Formula & Symmetry & Case & Method & Remark & Result \\
\hline
Sn$_{8}$Se$_{3}$S$_{5}$ & Cm & - & LDA & - & hole conductivity effective mass (directional harmonic mean) 0.336 m_e \\
WMoSe$_{4}$ & Pmma & two-dimensional crystal, 2-layer & r2SCAN & - & hole conductivity effective mass (directional harmonic mean) 1.184 m_e \\
NaLiTaNbO$_{6}$ & R3 & - & r2SCAN & - & hole conductivity effective mass (directional harmonic mean) 3.056 m_e \\
MgZnCl$_{4}$ & C2/m & two-dimensional crystal, 2-layer & LDA & doubtful & hole conductivity effective mass (directional harmonic mean) 0.997 m_e \\
Na$_{4}$SiGeO$_{6}$ & Cm & - & PBE & - & hole conductivity effective mass (directional harmonic mean) 3.965 m_e; modulus of rigidity (Hill average) 30.90 GPa; Young's modulus (Voigt–Reuss–Hill average) 78.57 GPa; maximum zone-centre vibrational frequency of the computational cell 967.7 1/cm; E$_{mix}$ (ref. Na$_{2}$SiO$_{3}$ and Na$_{2}$GeO$_{3}$, both Cmc21) 3.13 meV per atom; Poisson's ratio ν$_{H}$ in the Hill approximation 0.271 \\
Li$_{4}$Sn$_{3}$GeN$_{4}$O$_{4}$ & P1 & - & PBEsol & - & hole conductivity effective mass (directional harmonic mean) 0.816 m_e; E$_{mix}$ (ref. LiSnNO and LiGeNO, both Pca21) 4.605 meV per atom \\
Cs$_{2}$RbSn$_{3}$I$_{9}$ & P$\bar{3}$m1 & - & r2SCAN & - & hole conductivity effective mass (directional harmonic mean) 0.041 m_e \\
ZnSiCS & R3m & - & LDA & - & hole conductivity effective mass (directional harmonic mean) 0.479 m_e \\
WMo$_{2}$S$_{3}$Se$_{3}$ & Cm & two-dimensional crystal, 1L nanosheet & PBE & - & hole conductivity effective mass (directional harmonic mean) 0.542 m_e \\
BaSrZrTiO$_{6}$ & F$\bar{4}$3m & - & PBEsol+U & doubtful & hole conductivity effective mass (directional harmonic mean) 1.146 m_e \\
CdHgSb$_{2}$S$_{4}$Cl$_{2}$ & Pmn2$_{1}$ & - & LAK & - & hole conductivity effective mass (directional harmonic mean) 1.280 m_e \\
rhombohedral SbI$_{3}$ & R$\bar{3}$ & two-dimensional crystal, 1L nanosheet & LDA & - & hole conductivity effective mass (directional harmonic mean) 1.072 m_e \\
BiSbTe$_{3}$ & Cm & two-dimensional crystal, 2-layer & PBE+D3(BJ) & - & hole conductivity effective mass (directional harmonic mean) 0.251 m_e \\
orthorhombic GeS & Pnma & sheet, 1 layer & rev-vdW-DF2 & doubtful & hole conductivity effective mass (directional harmonic mean) 0.768 m_e \\
Ba3TiMoO8 & R3m & - & PBEsol & doubtful & hole conductivity effective mass (directional harmonic mean) 5.334 m_e \\
Cu4SO & P-43m & - & r2SCAN & - & hole conductivity effective mass (directional harmonic mean) 0.437 m_e; modulus of rigidity (Hill average) 2.51 GPa; Young's modulus (Voigt–Reuss–Hill average) 7.45 GPa; C11 102.4 GPa; C12 92.34 GPa; C44 1.51 GPa \\